Calculated properties

Within harmonic transition-state theory on RPBE//rev-vdW-DF2, scission of Al(CH3)2Br* into Al(CH3)2* and Br* on γ-TiAl(110) terminated by Al (remark: a lower minimum than the products' lies just after the saddle) is found to have a log10 of the site-normalized backward rate constant in s⁻¹ at unit coverages, 300 °C of 12.3. the conversion of cyclo[CH(SiI2)CHCHCHCH](ads) to Cp(ads) and SiI2(ads) on TiSi(210) terminated by silicon (cell setting b < c < a) was studied in harmonic transition-state theory on rev-vdW-DF2 (remark: this method missed its lab check on barriers; a bond is so stretched that an adsorbate may be little more than its pieces; close to its periodic image, so may depend on the cell's size; the saddle is mainly another motion than the bond's breaking; further bonds break past the saddle), where its log10 of the site-normalized backward rate constant in s⁻¹ at unit coverages, 300 °C equals 7.4. the loss of one H atom from adsorbed NH3 to the Rh(111) surface, leaving NH2* and H*, at a nitrogen precoverage of 6.0 atoms per nm² (A = 1.01 nm²) was studied in harmonic transition-state theory on optB88-vdW//rev-vdW-DF2 (remark: the same calculation in rev-vdW-DF2 missed its lab check on clean surfaces' barriers; the layer rearranges into a lower form than its reference; the layer has a lower arrangement that the search missed), where its log10 of the site-normalized backward rate constant in s⁻¹ at unit coverages, 300 °C equals 5.5. Within harmonic transition-state theory on rev-vdW-DF2, the reaction Al(Me-amd)Cl2* → AlCl2* + Me-amd* on Al/Ir-terminated IrAl(110) (Me-amd: N,N'-dimethylacetamidinate) (remark: this method missed its lab check on barriers; a lower minimum than the products' lies just after the saddle) is found to have a log10 of the site-normalized backward rate constant in s⁻¹ at unit coverages, 300 °C of 12.0. PH2* → PH* + H* on the Si-terminated (10-11) surface of hexagonal MoSi2 was studied in harmonic transition-state theory on RPBE//rev-vdW-DF2 (remark: the saddle is mainly another motion than the bond's breaking), where its log10 of the site-normalized backward rate constant in s⁻¹ at unit coverages, 300 °C equals 7.3. Within harmonic transition-state theory on r2SCAN+rVV10//rev-vdW-DF2, dissociation of adsorbed NbCl4 into NbCl3* and Cl* on Si-terminated NbSi2(10-12) (remark: the same calculation in rev-vdW-DF2 missed its lab check on barriers; the surface itself rearranges; the saddle is mainly another motion than the bond's breaking) is found to have a log10 of the site-normalized backward rate constant in s⁻¹ at unit coverages, 300 °C of 2.7. the elementary step Co(PF2)(PF3)2* → Co(PF3)2* + PF2* on CoAl(110) with mixed Al/Co termination was studied in harmonic transition-state theory on optB88-vdW//rev-vdW-DF2 (remark: the same calculation in rev-vdW-DF2 missed its lab check on barriers; no saddle, as the path falls straight to the products), where its log10 of the site-normalized backward rate constant in s⁻¹ at unit coverages, 300 °C equals 8.1. Within harmonic transition-state theory on RPBE//rev-vdW-DF2, H transfer from NH3* to hfac* to form Hhfac* and NH2* on the Ir(111) surface (Hhfac: hexafluoroacetylacetone (enol), hfac: hexafluoroacetylacetonate) is found to have a log10 of the site-normalized backward rate constant in s⁻¹ at unit coverages, 300 °C of 9.7. Within harmonic transition-state theory on RPBE//rev-vdW-DF2, *Al(N(CH3)2)2I → *Al(N(CH3)2)2 + *I on Al3Sc(111) (Al/Sc termination) (remark: no saddle, as the path falls straight to the products) is found to have a log10 of the site-normalized backward rate constant in s⁻¹ at unit coverages, 300 °C of 6.9 and a log10 of the reaction probability per gas-surface collision at 300 °C of -2.3. Within harmonic transition-state theory on RPBE//rev-vdW-DF2, the elementary step *H2O + *O → 2 *OH on the Si-terminated (111) surface of CoSi2 (remark: a lower minimum than the products' lies just after the saddle; no saddle, as the path falls straight to the products) is found to have a log10 of the site-normalized backward rate constant in s⁻¹ at unit coverages, 300 °C of 4.0. the elementary step AlHF* + * → AlF* + H* on Ru(0001) was studied in harmonic transition-state theory on r2SCAN+rVV10//rev-vdW-DF2 (remark: the same calculation in rev-vdW-DF2 missed its lab check on barriers), where its log10 of the site-normalized backward rate constant in s⁻¹ at unit coverages, 300 °C equals 12.6. Si* + MoCl5* → SiCl* + MoCl4* on Si-terminated Mo5Si3(110) was studied in harmonic transition-state theory on optB88-vdW//rev-vdW-DF2 (remark: the same calculation in rev-vdW-DF2 missed its lab check on barriers; a bond is so stretched that an adsorbate may be little more than its pieces; further bonds break past the saddle), where its log10 of the site-normalized backward rate constant in s⁻¹ at unit coverages, 300 °C equals -6.6. SiCl3CH3(a) → CH3(a) + SiCl3(a) at the Si-terminated Mo3Si(110) surface was studied in harmonic transition-state theory on RPBE//rev-vdW-DF2 (remark: only an estimate, as no saddle converged; further bonds break past the saddle), where its log10 of the site-normalized backward rate constant in s⁻¹ at unit coverages, 300 °C equals -8.1 and its log10 of the reaction probability per gas-surface collision at 300 °C equals -23.2. the reaction SiHI3* → SiI3* + H* on Si-terminated tetragonal WSi2(112) was studied in harmonic transition-state theory on RPBE//rev-vdW-DF2 (remark: further bonds break past the saddle), where its log10 of the site-normalized backward rate constant in s⁻¹ at unit coverages, 300 °C equals -1.2 and its log10 of the reaction probability per gas-surface collision at 300 °C equals -8.9. Within harmonic transition-state theory on r2SCAN+rVV10//rev-vdW-DF2, bond scission in MoO2(NH3)Cl2* to give MoO2Cl2* and NH3* on a β-Mo2N(001) slab terminated by Mo and N atoms (remark: the same calculation in rev-vdW-DF2 missed its lab check on barriers; the program warned about an electronic state; a lower minimum than the products' lies just after the saddle) is found to have a log10 of the site-normalized backward rate constant in s⁻¹ at unit coverages, 300 °C of 4.3. Within harmonic transition-state theory on optB88-vdW//rev-vdW-DF2, the elementary step NH3* + O* → NH2* + OH* on Mo(110) (remark: the same calculation in rev-vdW-DF2 missed its lab check on barriers; the barrier may be too low, as DFT didn't follow the whole path) is found to have a log10 of the site-normalized backward rate constant in s⁻¹ at unit coverages, 300 °C of 7.9.